Calculated properties

[harmonic transition-state theory on rev-vdW-DF2] reaction Rh(CH2CHCH2)(CO)2* → Rh(CH2CHCH2)(CO)* + CO* on Si-terminated MnP-type RhSi(011) (axes b < a < c) precovered with 7.6 I per nm², 1.58 nm² of surface per periodic cell (remark: this method missed its lab check on clean surfaces' barriers; may be too fast, as any rise to the separated fragments isn't counted): log10 of the reactive sticking coefficient at 300 °C, neglecting site blocking by the layer = -8.7
[r2SCAN ΔSCF] low-density amorphous InGaZnO4 (5.24 g/cm³), Zn atom (neighbours O at 1.93 and 1.96 Å; H at 1.62 Å; nearest metal Ga at 2.65 Å; 1.59 Å from the defect) at an O vacancy with one H 2.4 Å away (charge -1; as H on metal; the missing O was bonded to 1 Ga and 2 Zn; the metals nearest to the vacant site are Zn at 1.5 Å, Ga at 1.6 Å, Zn at 1.6 Å, Zn at 3.5 Å and Ga at 3.6 Å) (remark: not checked against measurements; a learned potential made the glass; metals trap two of the electrons, and in HSE06 such forms are almost never as stable as charge +1; without the cell's charged background, about 0.2 eV higher per unit of positive charge): Zn 2p chemical shift in binding energy, referenced to the average of all Zn sites in the defect-free film = -0.26 eV
[DFT-HSE06] O-site F dopant in amorphous InGaZnO (In/Ga/Zn = 10/1/1), original O-site coordination: 1 Ga + 3 In at 1.86, 2.18, 2.24 and 2.28 Å, respectively (remark: a learned potential made the glass; not checked against measurements; one site in one model; includes a lasting rearrangement of the glass): Fermi level, counted upwards from the conduction band minimum, at which the ion takes two electrons and parts into a neutral O vacancy and a distant ion (charge +1) = 0.71 eV
[DFT-HSE06] O vacancy with added N near the amorphous Al2O3/amorphous InGaZn4O7 interface, 1.9 Å into the a-Al2O3 from interface 1 (remark: one site in one model; the glass itself may hold the carrier; includes a wider rearrangement of the stack; this method missed its lab check): trap energy ET − EV for the +5/+4 transition, with respect to the a-InGaZn4O7 valence band = 0.43 eV
[ωB97X-D3(BJ)] gaseous Ta(N(CH3)2)(CH3)3Cl: permanent electric dipole moment (μ) = 3.90 D
[r2SCAN+rVV10] clean AlAs(110) slab, reaction InCH3(g) → InCH3* (adsorption of a growth species), calculated in a cell of 1.36 square nanometers: change in the cell's outward dipole (with the molecule adsorbed, from the slab before adsorption) = 0.21 e Å
[DFT-PBEsol] C substituting for Si at the coincidence interface of tetragonal WSi2(110) with N-terminated TiN(111), one solute atom per 0.71 nm², matched at 4:9 surface cells, rotated by 0.2°, TiN strained by 1.2% and 0.4% (remark: the same calculation in r2SCAN missed its lab check; an idealized interface, with no sites tried inside the TiN; the fracture surfaces are metastable): Rice-Wang change in cleavage work per impurity atom (negative when embrittling), impurity left on the WSi2 side of the cleaved interface = -0.22 eV
[r2SCAN with semicore states] In-Ga-Zn oxide (amorphous, 3:2:1 metal atomic ratio), O atom (bonded to 2 In, 1 Ga and 1 Zn at 1.90 to 2.21 Å), melt-quench model no. 3, without defects (remark: such values missed their lab check; a learned potential made the glass): ¹⁷O quadrupolar coupling constant C_Q = 2.67 MHz
[DFT-HSE06] ordered Hf0.5Zr0.5O2 in Pc, Y_Zr defect, polar orthorhombic phase, Hf and Zr in alternate (001) planes, charge +1, spin 1, about C1 symmetry, nucleus: Zr with 7 O at 2.08 to 2.19 Å, 2.13 Å from the atom with the most spin (remark: a lower, rearranged state exists; the isotropic part is numerically unsure by about 3 MHz; the isotropic part lacks core polarization): ⁹¹Zr hyperfine interaction tensor eigenvalue closest to zero = 7.55 MHz, zirconium-91 principal hyperfine coupling (intermediate in magnitude) = 8.26 MHz, largest-magnitude principal value of the ⁹¹Zr hyperfine tensor = 8.86 MHz
[DFT-r2SCAN] amorphous Cu50Ta50 with one added Bi atom, relaxation started from the biggest holes in the network, averaged over sites (remark: a learned potential made the glass): net atomic charge of Bi from Bader analysis, saddle point of the easiest hop = -0.29 e, QTAIM atomic volume of Bi at the saddle point of the hop with the smallest migration barrier = 21.8 Å3, atomic magnetic moment of Bi at the saddle of the minimum-barrier hop = 0 μB, minimum Bi–neighbour separation at the saddle point of the most facile hop = 2.49 angstrom
[RPBE//rev-vdW-DF2] bond-breaking step that turns adsorbed SiH3Cl into adsorbed SiH2Cl plus hydrogen adatom on Si/Ti-terminated Ti5Si3(0001) (remark: the saddle has no imaginary mode on a rigid slab; the program warned about an electronic state; the barrier may be too low, as DFT didn't follow the whole path; it probably has a faster way to split): energy of the activated complex relative to the reactant in the gas phase = -1.34 eV
[r2SCAN + transition-state theory with a kT/h prefactor] Ge dangling bond back-bonded to three Ge atoms near the SiO2/Ge(001) interface, 1.1 Å into the Ge from interface 2, total charge 0, reaction: Ge-H → bare Ge + H in a nearby bond (remark: one path at one site in one model; the products have a lower arrangement; not checked against measurements): log10(k_reverse [s⁻¹]) at 125 °C, incl. ZPE = 6.3, log10(k_reverse [s⁻¹]) at 400 °C, incl. ZPE = 9.2
[binary-encounter-Bethe (BEB) theory on G0W0 levels//ωB97X-D3(BJ)] gaseous TeCl(OSiMe3), name: chloro(trimethylsiloxo)tellurium (remark: not checked against measurements): total electron-impact ionization cross section at 70 eV = 23.1 Å², total electron-impact ionization cross section at 100 eV = 22.0 Å², total electron-impact ionization cross section at 200 eV = 17.0 Å², total electron-impact ionization cross section at 500 eV = 9.72 Å², total electron-impact ionization cross section at 1000 eV = 5.83 Å²
[RPBE] W in Pm-3n, A15-type structure, tensile axis [100], uniaxial stress state (remark: past the first instability in r2SCAN): true axial stress σt under 15% tensile strain = 38.8 GPa, true axial stress σt under 17.5% tensile strain = 40.9 GPa, true axial stress σt under 20% tensile strain = 42.5 GPa, true axial stress σt under 22.5% tensile strain = 43.5 GPa, true axial stress σt under 25% tensile strain = 44.1 GPa, true axial stress σt under 27.5% tensile strain = 44.5 GPa
[one-shot HSE06 on r2SCAN+rVV10 orbitals and geometries] a free-standing (001) film of 6 cation layers cut from polar orthorhombic (Pca21) ZrO2, polar axis c, 1×2 cell, with 2 × (OH⁻ added on the positive face and H⁺ added on the negative face), doped with 1 Zn for Zr and 1 O vacancy per 53 Å² cell, dopants in the outermost cation layer at the polarization's positive face (remark: not checked against measurements; the doped film is only metastable; sensitive to the arrangement of H; the k-mesh can miss a band edge): IE (positive polar face) = 7.94 eV, E_vac − E_VBM at the negative polar surface = 6.34 eV, electron affinity (EA) on the face with positive polarisation charge = 3.20 eV, E_vac − E_CBM at the negative polar face = 1.60 eV, theoretical band gap (counting any surface states) = 4.7 eV
[DFT-r2SCAN] NiAl intermetallic in Pm-3m, vacancy-mediated Nb diffusion, substitutional on the Ni site, paired with V_Ni: Nb magnetic moment at the saddle point = 0 μB, relaxation volume at the saddle point = 15.8 Å3, minimum Nb-Al distance at the transition state = 2.57 angstrom, minimum Nb-Ni distance at the transition state = 2.80 angstrom
[r2SCAN with semicore states] amorphous In-Ga oxide (In:Ga = 1:2), O atom (bonded to 1 In and 2 Ga at 1.83 to 2.17 Å), defect-free, quenched sample 7 (remark: such values missed their lab check; a learned potential made the glass; the sign means little, as η is near 1): ¹⁷O quadrupolar coupling constant C_Q = 4.99 MHz
[PBEsol on r2SCAN+rVV10 geometries] polar orthorhombic Hf0.5Zr0.5O2(001) thin film (space group Pca2_1) with silicon-terminated CoSi2(001) top and bottom electrodes shorted together, 8 cation planes thick, ordered alloy, fluorite-type CoSi2 strained to fit the film, abrupt single-domain model, polarization counted from cubic fluorite, with 1/2 H added for each outermost cation at its top interface, polarized toward the top interface (remark: the same calculation in HSE06 missed its lab check; the electrode is strained by up to 5.1%): Φn (P pointing away from the interface) = 1.21 eV, φBn at the interface where P points from the film into the electrode = 0.83 eV, Φp (P pointing away from the interface) = 2.80 eV, hole Schottky barrier height with polarization pointing toward the interface = 3.18 eV
[r2SCAN on r2SCAN+rVV10 geometries] adsorbate-free Cu (110) facet, surface Cu atom (bonded to H and 7 Cu; 0.1 Å above the adsorbate-free surface's top heavy atom) beside the adsorbed product of the step SiH4 → SiH3* + H*, adsorption density 0.93 nm⁻² (remark: the product may have lower forms): Bader atomic charge q(Cu) in the electronic ground state = 0.12 e, q_Bader(Cu) with the core hole (hole charge included) = 0.59 e
[HSE06 on r2SCAN geometries] amorphous In-Ga-O with In:Ga = 1:5, O atom (bonded to 1 In and 2 Ga; 2.77 Å from the defect) at an O vacancy holding one H (charge -1; as H on metal; the missing O was bonded to 3 Ga; nearest metals Ga at 1.8 Å, Ga at 1.8 Å, Ga at 2.0 Å, Ga at 3.3 Å and Ga at 3.6 Å) (remark: such values missed their lab check; a learned potential made the glass; metals trap two of the electrons, and in HSE06 such forms are almost never as stable as charge +1): ¹⁷O quadrupolar coupling constant C_Q = 6.46 MHz
[optB88-vdW//rev-vdW-DF2] Ir(MeCp)(chd) adsorbed on Ir(211) precovered with 7.7 NH per nm², 1.82 nm² cell, chd: 1,3-cyclohexadiene (remark: the same calculation in rev-vdW-DF2 missed its lab check on clean surfaces; an adsorbate's ring lies on the surface, and has nearly left its metal): chemisorption or physisorption energy (negative if bound) = -1.82 eV
[HSE06 + one-dimensional multiphonon theory] wurtzite BeO in P63mc, B_Be defect, total spin moment of 0 μB in the -3 charge state and 1 μB in the -4 charge state, with a metastable structure in the -3 charge state (remark: the same atoms are lower as another defect; an unsure charge correction; the repulsion is overstated; such values missed their lab check badly, and real capture can be far faster): electron capture cross-section σn at 300 K via direct multiphonon emission, defect charge q = -3 before capture = 3.1e-24 cm², electron capture cross-section σn at 450 K via direct multiphonon emission, defect charge q = -3 before capture = 5.1e-23 cm², direct multiphonon electron capture coefficient at 300 K for the defect in charge state -3 = 4.7e-17 cm³/s, apparent activation energy for thermally activated electron capture, from σn(T) near 300 K, capture at charge -3 = 0.19 eV
[binary-encounter-Bethe (BEB) theory on G0W0 levels//ωB97X-D3(BJ)] gaseous CH2CHO, name: vinoxy radical (remark: not checked against measurements): total electron-impact ionization cross section at 100 eV = 6.30 Å², total electron-impact ionization cross section at 200 eV = 5.20 Å², total electron-impact ionization cross section at 500 eV = 3.15 Å², total electron-impact ionization cross section at 1000 eV = 1.93 Å²
[ωB97M-V/C-PCM//B3LYP-D4 with no outer waters and a literature proton hydration energy] ionization equilibrium [Sn(H3SiO4)(H2O)4]⁺ ⇌ H⁺ + [Sn(H3SiO4)(OH)(H2O)2] + H2O in aqueous media, ligand, in any protonation state: silicate (remark: the same calculation in ωB97M-V/SMD missed its lab check): pKa value at 25 °C = -2.1